{"formula": "individual Si atom on the (100) surface of Rh", "xc": "r²SCAN+rVV10", "remark": "the program warned about an electronic state", "nearest Rh neighbor distance in the transition-state geometry of the most favorable hop [Å]": 2.23, "elevation above the unadsorbed surface's outermost atom at the activated state of the easiest hop [Å]": 1.81, "net Bader charge at the saddle point of the lowest-energy hopping path [e]": 0.90, "absolute value of the Hirshfeld-projected spin moment on the adatom, easiest-hop TS [Bohr magnetons]": 0.00}